DFT results

freestanding (111)-oriented HfO₂ thin film 4 cation layers thick, cut from the ferroelectric orthorhombic Pca2_1 phase, polar axis c, with 1 × (OH⁻ added on the positive face and H⁺ added on the negative face) per 45 Å² cell by r2SCAN+rVV10 (remark: not checked against measurements) => longitudinal surface stress along the 7.11 Å edge of the surface cell (negative if compressive) 5.47 N/m, surface stress σs perpendicular to the 7.11 Å cell vector (negative if compressive) 2.99 N/m, magnitude of the surface shear stress along the 7.11 Å cell edge 0.08 N/m